{"compound": "fcc Co", "experiment": "saturation moment per atom = 1.7 μB (fcc, approximate value)", "method": "PW91", "net magnetization [Bohr magnetons per atom]": 1.65}
{"compound": "CoNi₃", "space_group": "P6₃/mmc", "experiment": "Co0.25Ni0.75 (alloy, Fm-3m): saturation moment per atom = 0.89 μB", "method": "r2SCAN meta-GGA", "net magnetization [Bohr magnetons per atom]": 1.02}
{"compound": "Sr₂Mn₂O₅", "space_group": "P4/mmm", "system": "Cmmm symmetry prior to relaxation", "method": "SCAN", "remark": "not the ground state", "net magnetization [Bohr magnetons per atom]": 0.76}
{"compound": "NiCoO₂", "space_group": "R3̄m", "system": "at the lattice parameters of PtCoO₂", "method": "DFT (PBEsol)", "net magnetization [Bohr magnetons per atom]": 0.17}
{"compound": "AuCrTe2", "space_group": "P-3m1", "method": "LDA (VWN)", "net magnetization [Bohr magnetons per atom]": 0.00}
{"compound": "Ru₂Co", "space_group": "C2/c", "system": "at the lattice parameters of Ru₂Rh", "method": "DFT (PBE)", "net magnetization [Bohr magnetons per atom]": 0.32}
{"compound": "La3Fe5TiO14", "space_group": "P321", "method": "PBE+U", "net magnetization [Bohr magnetons per atom]": 0.22}
{"compound": "Ti2Ni21B6", "space_group": "Fm-3m", "method": "DFT (PBE)", "net magnetization [Bohr magnetons per atom]": 0.00}
{"compound": "CoPd₂Pt", "space_group": "P2/m", "system": "at the lattice parameters of CoPd₂Ni", "method": "DFT (PBEsol)", "net magnetization [Bohr magnetons per atom]": 0.68}
{"compound": "PrNi₂Sb₂", "space_group": "I4/mmm", "method": "DFT (PBEsol)", "remark": "not the ground state", "net magnetization [Bohr magnetons per atom]": 0.45}
{"compound": "MnPS3", "space_group": "C2/m", "system": "+0.5% biaxial strain in the (001) plane", "method": "vdW-DF", "net magnetization [Bohr magnetons per atom]": 0.00}
{"compound": "NiSnO₂Cl₂", "system": "ultrathin sheet, uniaxially strained by +1.5% along a shortest lattice vector, transverse dimensions unchanged", "method": "PBE+U", "net magnetization [Bohr magnetons per atom]": 0.33}
{"compound": "Heusler MnPd2Ge", "space_group": "Fm-3m", "experiment": "saturation moment per atom = 0.8 μB (L21, spontaneous magnetisation at 4.2 or 5 K)", "method": "DFT (PBEsol)", "net magnetization [Bohr magnetons per atom]": 1.01}
{"compound": "LiReSbBi", "space_group": "I4/mmm", "method": "r2SCAN meta-GGA", "net magnetization [Bohr magnetons per atom]": 0.13}
{"compound": "IrFeCTe", "space_group": "Pmn2₁", "method": "HSE06 hybrid DFT", "net magnetization [Bohr magnetons per atom]": 0.00}
{"compound": "CaVS3", "space_group": "P4mm", "method": "DFT (PBEsol)", "net magnetization [Bohr magnetons per atom]": 0.20}